crystal & space group & system & functional & result \\
\hline
orthorhombic Pb$_{3}$ZrNb$_{2}$O$_{9}$ & Cmm2, #35 & - & MACE-MPA-0 (machine-learned potential) & energy of formation -2.24 eV per atom \\
trigonal HfTiVN$_{3}$ & P$\bar{3}$m1, #164 & P$\bar{3}$m1 chemical order, 33% hetero-pairs & SevenNet-l3i5 (machine-learned potential) & transverse speed of sound in a polycrystal 3.360 km/s; elastic Debye temperature 521.1 K \\